DFT results

crystal; system; method; remark; log10 of the equilibrium fractional coverage by the intact molecule, ignoring reactions (250 °C)
amorphous SiO2 with 4.1 OH per nm²; "Mo(CO)6 adsorbed on a full inhibitor layer of pivalic acid (bound by tBuCOOH + OH* → C5H9O2* + H2O; 2.8 per nm²), less one molecule per cell,, 1.45 nm² cell, gas at 10 Pa"; transition-state theory on r2SCAN+rVV10; "not checked against measurements; one patch of a glass that a learned potential made; the slab has a lower form; with estimated vibrations"; -7.0